Calculated properties

cubic Si [Fd-3m], interstitial K at the perfect 60° dislocation, Burgers vector 1/2⟨110⟩, line along ⟨110⟩, glide plane (111), core structure: glide set, with a 5/7 ring and its core atoms paired along the line, one defect per 15.4 Å of line by r²SCAN → shortest interatomic distance to K at the core in charge state +1 3.03 Å, q_Löwdin(K) at the dislocation core, defect charge q = +1 0.82 e, lowest-energy site to core center distance (q = +1) 0.3 Å, percentage excess in Voronoi volume, in the pristine core, at its preferred site in charge state +1 4.3 %